Simulation summary

DFT (PBEsol) predicts that Co₂Te₃ (R-3, No. 148) has a density of 8.46 g/cm³, an energy above competing phases of 18 meV/atom and a states at Fermi level of 0.79 per eV per atom. r2SCAN+rVV10 predicts that ordered HgTe₀.₅Se₀.₅ (Cmmm, No. 65) has a density of 7.52 g/cm³, an energy above competing phases of 67 meV/atom, a cohesive energy of 1.79 eV/atom and a states at Fermi level of 0.01 per eV per atom. DFT (r2SCAN) gives CrNTi₃ (Pm-3m, No. 221) a shear modulus of 78 GPa and a Young's modulus of 202 GPa. DFT (r2SCAN) gives F₆ScY (P2₁/m, No. 11) a formation energy of -4.3 eV/atom. optB86b-vdW predicts that Cl₄Cu₃Te₄ (Cmce, No. 64) has a density of 4.92 g/cm³ and an energy above competing phases of 39 meV/atom. r2SCAN+rVV10 gives F₆NS₂Sb (C2/m, No. 12) a computed band gap of 2.7 eV. DFT (r2SCAN) gives Al₃Au₄Mg (R3, No. 146) a density of 11.10 g/cm³, an energy above competing phases of 72 meV/atom, a cohesive energy of 3.67 eV/atom and a states at Fermi level of 0.31 per eV per atom. PET-MAD, harmonic, on a structure that the potential relaxed and DFT didn't gives Cu₅Ir₃ (P4/nmm, No. 129) a lowest optical phonon at Γ (negative if imaginary) by a learned potential of 7 cm⁻¹, a highest phonon at Γ without the LO shift by a learned potential of 245 cm⁻¹, a lowest phonon among the waves that double the cell (negative if imaginary) by a learned potential of 3 cm⁻¹, a most imaginary phonon (negative, or 0 if there is none) by a learned potential of 0 cm⁻¹, a top of the phonon spectrum by a learned potential of 250 cm⁻¹ and a mean phonon frequency by a learned potential of 151 cm⁻¹. DFT (r2SCAN) predicts that InLiP₂SSn (Pca2₁, No. 29) has a formation energy of -0.6 eV/atom. DFT (r2SCAN) gives the (11-22) facet of Ca₃Si₄ (P6₃/m, No. 176) a surface energy of 1.0 J/m2. DFT (r2SCAN) gives Rb3Ba5Ni4Ir4O24 (P-6m2) (remark: the magnetic order is undecided) a largest atomic moment of 1.76 μB, a magnetisation of 0.00 T, a size of the spin polarisation at Fermi level of 0.00 % and a lead of parallel spins over the best other order of -1 meV per magnetic atom. r2SCAN+rVV10 predicts that GeSSe₃ (P1, No. 1) (NSP calculation) has a computed band gap of 1.1 eV. r2SCANh gives O₁₀Y₆ (C2/m, No. 12) a formation energy of -3.6 eV/atom. G0W0 with the Bethe-Salpeter equation (from r2SCAN) predicts that Hg₅O₅₄W₁₈ (P31m, No. 157) has a computed optical gap by G0W0 and the Bethe-Salpeter equation of 1.87 eV and a computed binding energy of the exciton that the optical gap counts of 0.25 eV. r2SCAN+rVV10 predicts that Ag₅Sb (P-62c, No. 190) (NSP calculation) has a density of 9.98 g/cm³, a cohesive energy of 3.05 eV/atom and a states at Fermi level of 0.34 per eV per atom. DFT (r2SCAN) predicts that CoS₆Zr₃ (Cm, No. 8) has a volume of 21 Å³/atom. r2SCAN+rVV10 gives GaRhSb₂ (Cmce, No. 64) (NSP calculation) a density of 8.48 g/cm³, a cohesive energy of 3.85 eV/atom and a states at Fermi level of 0.40 per eV per atom. DFT (r2SCAN) gives C₂Ta₅Zr (Pm, No. 6) a density of 13.67 g/cm³, an energy above competing phases of 48 meV/atom, a cohesive energy of 8.08 eV/atom and a states at Fermi level of 0.43 per eV per atom. DFT (r2SCAN) predicts that CrMn2Pd (Pmma) has a density of 7.66 g/cm³, an energy above competing phases of 46 meV/atom, a cohesive energy of 3.74 eV/atom and a states at Fermi level of 0.36 per eV per atom. PET-OMat, harmonic, on a structure that the potential relaxed and DFT didn't gives CuSnTi₂ (I4/mmm, No. 139) a lowest optical phonon at Γ (negative if imaginary) by a learned potential of 127 cm⁻¹, a highest phonon at Γ without the LO shift by a learned potential of 267 cm⁻¹, a lowest phonon among the waves that double the cell (negative if imaginary) by a learned potential of 77 cm⁻¹, a most imaginary phonon (negative, or 0 if there is none) by a learned potential of 0 cm⁻¹, a top of the phonon spectrum by a learned potential of 286 cm⁻¹ and a mean phonon frequency by a learned potential of 163 cm⁻¹. r2SCAN+rVV10 gives P₂PdS₄ (P2₁/c, No. 14) (NSP calculation) a volume of 20 Å³/atom. r2SCAN+rVV10 predicts that Rb2Mg3GeP4 (C222) has a density of 2.91 g/cm³, an energy above competing phases of 19 meV/atom and a cohesive energy of 3.19 eV/atom. r2SCAN+U+rVV10 gives CoCu₂O₅Sb (Cmmm, No. 65) a density of 5.28 g/cm³, an energy above competing phases of 363 meV/atom and a states at Fermi level of 0.19 per eV per atom. DFT (r2SCAN) gives Cu₂Mn (P-3m1, No. 164) a magnetic moment of 0.0 μB/atom.